First-principles data

compound	system	method	remark	result
amorphous indium-zinc oxide (1:2 In:Zn)	O atom (bonded to 2 In and 2 Zn; 3.99 Å from the defect) at interstitial H (charge +1; as a hydroxyl; nearest metals Zn at 2.5 Å, Zn at 2.6 Å, Zn at 2.6 Å, Zn at 2.7 Å and Zn at 2.9 Å)	LAK on r2SCAN geometries	such values missed their lab check; a learned potential made the glass	electric quadrupole coupling constant C_Q of the O-17 nucleus -1.77 MHz
amorphous indium-gallium oxide (1:2 In:Ga)	O atom (bonded to 3 Ga; 3.14 Å from the defect) at an O vacancy holding two H (charge +2; as one H on metal and a hydroxyl; the missing O was bonded to 2 In and 1 Ga; nearest metals Ga at 1.9 Å, In at 2.3 Å, In at 2.4 Å, In at 3.4 Å and Ga at 3.5 Å)	DFT (r2SCAN)	such values missed their lab check; a learned potential made the glass; includes a lasting rearrangement of the glass	electric quadrupole coupling constant C_Q of the O-17 nucleus 5.44 MHz; asymmetry parameter of the nuclear quadrupole interaction 0.15
amorphous indium-zinc oxide (1:3 In:Zn)	O atom (bonded to 2 In and 2 Zn; 3.24 Å from the defect) at an O vacancy with one H 2.5 Å away (charge -1; as H on metal; the missing O was bonded to 1 In and 3 Zn; the metals nearest to the vacant site are Zn at 1.5 Å, Zn at 1.7 Å, In at 2.1 Å, Zn at 2.1 Å and Zn at 3.1 Å)	HSE06 on r2SCAN geometries	such values missed their lab check; a learned potential made the glass; it may ionize in a larger cell; metals trap two of the electrons, and in HSE06 such forms are almost never as stable as charge +1	electric quadrupole coupling constant C_Q of the O-17 nucleus -2.95 MHz
amorphous indium-gallium oxide (1:1 In:Ga)	O atom (bonded to 3 In and 1 Ga at 1.86 to 2.35 Å), melt-quench model no. 8, without defects	LAK on r2SCAN geometries	such values missed their lab check; a learned potential made the glass; the sign means little, as η is near 1	electric quadrupole coupling constant C_Q of the O-17 nucleus 1.87 MHz
amorphous In-Ga-Zn oxide (In:Ga:Zn = 1:4:1)	O atom (bonded to 1 In, 1 Ga and 1 Zn; 3.33 Å from the defect) at an O vacancy holding one H (charge +1; as H on metal; the missing O was bonded to 1 In and 2 Ga; nearest metals Ga at 2.1 Å, In at 2.5 Å, Ga at 2.6 Å, Ga at 3.2 Å and Ga at 3.4 Å)	HSE06 on r2SCAN geometries	such values missed their lab check; a learned potential made the glass	electric quadrupole coupling constant C_Q of the O-17 nucleus -4.25 MHz
InGaZnO4 (amorphous, quench rate = 3 K/ps)	O atom (bonded to 2 In and 2 Ga; 3.01 Å from the defect) at interstitial H (charge -1; as a hydroxyl; nearest metals Ga at 2.4 Å, Zn at 2.4 Å, In at 2.5 Å, In at 2.8 Å and Ga at 3.3 Å)	DFT (r2SCAN)	such values missed their lab check; a learned potential made the glass; it may ionize in a larger cell; metals trap two of the electrons, and in HSE06 such forms are almost never as stable as charge +1; includes a lasting rearrangement of the glass	electric quadrupole coupling constant C_Q of the O-17 nucleus 2.67 MHz; asymmetry parameter of the nuclear quadrupole interaction 0.70
amorphous In-Ga-Zn oxide (In:Ga:Zn = 5:1:6)	O atom (bonded to 1 In, 1 Ga and 2 Zn; to 1 In and 3 Zn without the defect; 3.34 Å from the defect) at an O vacancy (charge +2; the missing O was bonded to 4 Zn; nearest metals Zn at 2.0 Å, Zn at 2.1 Å, Zn at 2.1 Å, Zn at 2.3 Å and Ga at 3.3 Å)	LAK on r2SCAN geometries	such values missed their lab check; a learned potential made the glass; the sign means little, as η is near 1	electric quadrupole coupling constant C_Q of the O-17 nucleus 2.21 MHz
amorphous multicomponent oxide with In, Ga and Zn cations in a mole ratio of 1:2:1	O atom (bonded to 1 In, 2 Ga and 1 Zn; 2.51 Å from the defect) at interstitial H (charge +1; as a hydroxyl; nearest metals Ga at 2.4 Å, Ga at 2.5 Å, Zn at 2.9 Å, In at 3.1 Å and Ga at 3.2 Å)	LAK on r2SCAN geometries	such values missed their lab check; a learned potential made the glass	electric quadrupole coupling constant C_Q of the O-17 nucleus -2.07 MHz
amorphous Ga-Zn oxide (Ga:Zn = 1:1)	O atom (bonded to 2 Ga and 1 Zn; 2.82 Å from the defect) at interstitial H (charge -1; as a hydroxyl; nearest metals Zn at 2.4 Å, Zn at 2.5 Å, Ga at 2.6 Å, Ga at 2.8 Å and Zn at 3.0 Å)	DFT (r2SCAN)	such values missed their lab check; a learned potential made the glass; metals trap two of the electrons; includes a lasting rearrangement of the glass	electric quadrupole coupling constant C_Q of the O-17 nucleus 4.76 MHz; asymmetry parameter of the nuclear quadrupole interaction 0.60
amorphous multicomponent oxide with In, Ga and Zn cations in a mole ratio of 1:1:2	O atom (bonded to 1 In, 1 Ga and 2 Zn; 2.45 Å from the defect) at two interstitial H from a split H2 (charge 0; as one H on metal and a hydroxyl; the metals nearest to either H are Zn at 1.6 Å, Zn at 2.5 Å, In at 2.6 Å, In at 2.6 Å and In at 2.8 Å)	LAK on r2SCAN geometries	such values missed their lab check; a learned potential made the glass	electric quadrupole coupling constant C_Q of the O-17 nucleus -2.40 MHz
amorphous Ga-Zn oxide (Ga:Zn = 1:2)	O atom (bonded to 5 Zn; to 4 Zn without the defect; 2.49 Å from the defect) at interstitial H (charge -1; as H on metal; nearest metals Zn at 1.6 Å, Zn at 1.7 Å, Zn at 2.0 Å, Zn at 2.7 Å and Zn at 3.4 Å)	DFT (r2SCAN)	such values missed their lab check; a learned potential made the glass; usually not the lowest form at this charge; the sign means little, as η is near 1	electric quadrupole coupling constant C_Q of the O-17 nucleus -1.21 MHz; asymmetry parameter of the nuclear quadrupole interaction 0.95
amorphous indium-zinc oxide (1:1 In:Zn)	O atom (bonded to 3 In at 2.05 to 2.21 Å), melt-quench model no. 7, without defects	LAK on r2SCAN geometries	such values missed their lab check; a learned potential made the glass	electric quadrupole coupling constant C_Q of the O-17 nucleus 4.91 MHz
amorphous multicomponent oxide with In, Ga and Zn cations in a mole ratio of 2:1:1	O atom (bonded to 1 In, 1 Ga and 1 Zn; 1.80 Å from the defect) at interstitial H (charge +1; as a hydroxyl; nearest metals Zn at 2.5 Å, In at 2.5 Å, Ga at 2.7 Å, In at 2.7 Å and In at 2.9 Å)	LAK on r2SCAN geometries	such values missed their lab check; a learned potential made the glass; includes a lasting rearrangement of the glass	electric quadrupole coupling constant C_Q of the O-17 nucleus 4.37 MHz
amorphous indium-gallium oxide (2:1 In:Ga)	O atom (bonded to 2 In and 2 Ga at 1.91 to 2.30 Å), melt-quench model no. 8, without defects	r2SCAN with semicore states	such values missed their lab check; a learned potential made the glass	electric quadrupole coupling constant C_Q of the O-17 nucleus 3.34 MHz
amorphous In-Ga oxide (In:Ga = 3:1)	O atom (bonded to 4 In at 2.07 to 2.36 Å), defect-free, quenched sample 5	LAK on r2SCAN geometries	such values missed their lab check; a learned potential made the glass	electric quadrupole coupling constant C_Q of the O-17 nucleus 2.13 MHz
amorphous multicomponent oxide with In, Ga and Zn cations in a mole ratio of 2:1:3	O atom (bonded to 4 Zn; 2.57 Å from the defect) at interstitial H (charge -1; as a hydroxyl; nearest metals Zn at 2.3 Å, Zn at 2.4 Å, Ga at 2.7 Å, Zn at 2.9 Å and Ga at 3.0 Å)	LAK on r2SCAN geometries	such values missed their lab check; a learned potential made the glass; it may ionize in a larger cell; metals trap two of the electrons, and in HSE06 such forms are almost never as stable as charge +1	electric quadrupole coupling constant C_Q of the O-17 nucleus 2.97 MHz